Simulation summary

formula; symmetry; system; method; remark; result
AuGaZr2O6; Pmm2; on the lattice of AuInZr2O6; DFT-PBEsol; -; "mean nearest-neighbor separation 2.001 Å; mean bond length between the Ga site and its 6 nearest neighbours 2.287 Å"
Ti₂Pt₂SSe₇; No. 156; +1.8% shear deformation between [11̄00] and [112̄0]; PBE+D3(BJ); -; "mean nearest-neighbor separation 2.510 Å; shortest S–neighbor distance in the first coordination shell 2.446 Å; distance from sulfur to the furthest atom in its first coordination sphere 2.458 Å"
NbTiSiGe; Pmmm; on the lattice of ZrTiSiGe; DFT-PBEsol; -; "mean nearest-neighbor separation 2.685 Å; mean bond length between the Nb site and its 12 nearest neighbours 2.877 Å"
SrV2O6; Fm-3m; on the lattice of CaV2O6; DFT-r2SCAN; -; "mean nearest-neighbor separation 1.937 Å; mean bond length between the Sr site and its 12 nearest neighbours 2.619 Å"
ScN; P63mc; on the lattice of InN; DFT-PBEsol; -; "mean nearest-neighbor separation 2.148 Å; mean bond length between the Sc site and its 4 nearest neighbours 2.161 Å"
Ag₂Li₂Ta₃NbO₁₂; No. 146; (0001) in-plane biaxial strain of +1.6%, no out-of-plane cell relaxation; DFT-PBEsol; -; "mean nearest-neighbor separation 1.998 Å; shortest Li–neighbor distance in the first coordination shell 2.202 Å; distance from lithium to the furthest atom in its first coordination sphere 2.310 Å"
L12 Nb₃Si; -; cell parameters taken from Nb₃Ge; DFT-r2SCAN; -; "mean nearest-neighbor separation 2.890 Å; mean bond length between the Si site and its 12 nearest neighbours 2.890 Å"
GeSi₃O₈; No. 10; (010) in-plane biaxial strain of +2%, no out-of-plane cell relaxation; DFT-PBEsol; -; "mean nearest-neighbor separation 1.802 Å; shortest Ge–neighbor distance in the first coordination shell 1.849 Å; distance from germanium to the furthest atom in its first coordination sphere 1.983 Å"
ScVZn₂; No. 123; +2.4% shear deformation between [100] and [001]; DFT-PBEsol; -; "mean nearest-neighbor separation 2.670 Å; shortest V–neighbor distance in the first coordination shell 2.622 Å; distance from vanadium to the furthest atom in its first coordination sphere 2.658 Å"
Pb₂TiSnO₆; No. 99; -3.6% strain along [001], no Poisson relaxation; DFT (LDA); -; "mean nearest-neighbor separation 2.030 Å; shortest Ti–neighbor distance in the first coordination shell 1.784 Å; distance from titanium to the furthest atom in its first coordination sphere 1.936 Å"
wurtzite gallium monophosphide; No. 186; -2.4% strain along [0001], no Poisson relaxation; DFT-PBEsol; -; "mean nearest-neighbor separation 2.327 Å; shortest P–neighbor distance in the first coordination shell 2.327 Å; distance from phosphorus to the furthest atom in its first coordination sphere 2.337 Å"
Mg3Bi2; P-3m1; on the lattice of Mg3Sb2; DFT-PBEsol; -; "mean nearest-neighbor separation 2.899 Å; mean bond length between the Bi site and its 7 nearest neighbours 2.957 Å"
Nb₂C (niobium hemicarbide); No. 60; cell parameters taken from Mo₂C; DFT-PBE; -; "mean nearest-neighbor separation 2.103 Å; mean bond length between the Nb site and its 3 nearest neighbours 2.120 Å"
PtNiGeSi; No. 26; +2.25% shear deformation between [001] and [100]; DFT-PBEsol; -; "mean nearest-neighbor separation 2.336 Å; shortest Pt–neighbor distance in the first coordination shell 2.357 Å; distance from platinum to the furthest atom in its first coordination sphere 2.853 Å"
anatase-type SnO2; I41/amd; -4.5% biaxial strain in the (100) plane, other dimensions held; DFT-PBEsol; -; "mean nearest-neighbor separation 1.990 Å; shortest Sn–neighbor distance in the first coordination shell 1.969 Å; distance from tin to the furthest atom in its first coordination sphere 2.064 Å"
MoSnS3Se; P3m1; on the lattice of MoReS3Se; PBE+D3(BJ); -; "mean nearest-neighbor separation 2.496 Å; mean bond length between the Sn site and its 6 nearest neighbours 2.608 Å"
FeCoTe₂; -; nanosheet, both in-plane lattice constants changed by +1.5%; DFT-PBEsol; doubtful; "mean nearest-neighbor separation 2.465 Å; separation of the outermost nuclei along the surface normal 3.118 Å; shortest Fe–neighbor distance in the first coordination shell 2.465 Å; distance from iron to the furthest atom in its first coordination sphere 2.700 Å"
NbTi₃C₄; No. 47; (001) in-plane biaxial strain of +2.4%, no out-of-plane cell relaxation; DFT-PBEsol; -; "mean nearest-neighbor separation 2.189 Å; shortest Ti–neighbor distance in the first coordination shell 2.181 Å; distance from titanium to the furthest atom in its first coordination sphere 2.220 Å"
TaNbAsP; No. 156; +1.2% shear deformation between [112̄0] and [0001]; DFT-PBE; -; "mean nearest-neighbor separation 2.552 Å; shortest As–neighbor distance in the first coordination shell 2.619 Å; distance from arsenic to the furthest atom in its first coordination sphere 2.655 Å"
Hf2CN; Pm; +2.4% shear strain between [001] and [100]; DFT-r2SCAN; -; "mean nearest-neighbor separation 2.254 Å; shortest C–neighbor distance in the first coordination shell 2.237 Å; distance from carbon to the furthest atom in its first coordination sphere 2.342 Å"
orthorhombic tridymite (SiO2); C2221; +3% biaxial strain in the (100) plane, other dimensions held; DFT-PBE; -; "mean nearest-neighbor separation 1.625 Å; shortest Si–neighbor distance in the first coordination shell 1.623 Å; distance from silicon to the furthest atom in its first coordination sphere 1.632 Å"
Ba₂TiSnO₆; No. 123; (100) in-plane biaxial strain of +2%, no out-of-plane cell relaxation; DFT-PBEsol; -; "mean nearest-neighbor separation 2.185 Å; shortest O–neighbor distance in the first coordination shell 1.982 Å; distance from oxygen to the furthest atom in its first coordination sphere 2.103 Å"
AuSn₈Sb; No. 21; (001) in-plane biaxial strain of +1.5%, no out-of-plane cell relaxation; DFT-PBE; -; "mean nearest-neighbor separation 2.970 Å; shortest Au–neighbor distance in the first coordination shell 2.939 Å; distance from gold to the furthest atom in its first coordination sphere 2.955 Å"
α-elemental tin; No. 227; (001) in-plane biaxial strain of +1%, no out-of-plane cell relaxation; DFT-PBEsol; -; "mean nearest-neighbor separation 2.843 Å; shortest Sn–neighbor distance in the first coordination shell 2.843 Å; distance from tin to the furthest atom in its first coordination sphere 2.843 Å"
Ti₂SiGe; No. 187; (0001) in-plane biaxial strain of -2.4%, no out-of-plane cell relaxation; DFT-PBEsol; -; "mean nearest-neighbor separation 2.529 Å; shortest Ti–neighbor distance in the first coordination shell 2.518 Å; distance from titanium to the furthest atom in its first coordination sphere 2.562 Å"
C (carbon); -; nanosheet, uniaxial strain of +0.75% in the sheet plane, transverse to the shortest primitive vector; DFT-PBEsol; -; "mean nearest-neighbor separation 1.422 Å; separation of the outermost nuclei along the surface normal 0.000 Å; shortest C–neighbor distance in the first coordination shell 1.422 Å; distance from carbon to the furthest atom in its first coordination sphere 1.428 Å; lateral strain ε_lat (in-plane) -0.130 %"
SnGe; Imm2; +2.4% biaxial strain in the (100) plane, other dimensions held; DFT-PBEsol; -; "mean nearest-neighbor separation 2.651 Å; shortest Ge–neighbor distance in the first coordination shell 2.564 Å; distance from germanium to the furthest atom in its first coordination sphere 2.697 Å"
ThCr2Si2-type LaCo2P2; I4/mmm; on the lattice of SrCo2P2; DFT-PBEsol; -; "mean nearest-neighbor separation 2.387 Å; mean bond length between the La site and its 22 nearest neighbours 3.425 Å"
Ca2PbSnO6; Pmm2; on the lattice of Ca2TiSnO6; DFT-PBE; -; "mean nearest-neighbor separation 2.069 Å; mean bond length between the Pb site and its 5 nearest neighbours 2.051 Å"
PdIr3GeSi; Pmma; on the lattice of PdNi3GeSi; DFT-PBE; -; "mean nearest-neighbor separation 2.400 Å; average Ir-site bond length (first coordination sphere) 2.619 Å"
NiCu₃Al₃; No. 8; -2.25% strain along [010], no Poisson relaxation; DFT-PBEsol; -; "mean nearest-neighbor separation 2.460 Å; shortest Ni–neighbor distance in the first coordination shell 2.443 Å; distance from nickel to the furthest atom in its first coordination sphere 3.029 Å"
TaNb2N3; Cm; +1.5% uniaxial strain along [010], other dimensions held; DFT-PBEsol; -; "mean nearest-neighbor separation 2.215 Å; shortest Ta–neighbor distance in the first coordination shell 2.206 Å; distance from tantalum to the furthest atom in its first coordination sphere 2.228 Å"